Computed values

B2 IrAl by r²SCAN => volume 13.4 Å³/atom